formula, symmetry, method, calculated band gap [eV], experimental value
Rb₂ScInO₄, P3̄m1, HSE06, 4.21, -
alpha-bismuth tetratitanate, -, HSE06, 3.60, "optical gap 3.24 eV (monoclinic, powder, UV-Vis diffuse reflectance)"
vanadium antimonate (VSbO₄), P2₁/m, HSE06, 3.16, -
molybdenum difluoride dioxide (MoO₂F₂), Cmcm, r2SCAN+rVV10, 3.35, -
KBeAs, P6₃/mmc, r2SCAN, 1.33, -
LuTeCl, Pmmn, HSE06+D3, 1.71, -
beta-lithium gallate, -, DD-RSH-CAM with spin-orbit coupling, 7.16, band gap 5.2 eV
HfSe₂Cl₂, C2/m, r2SCAN+rVV10, 1.00, -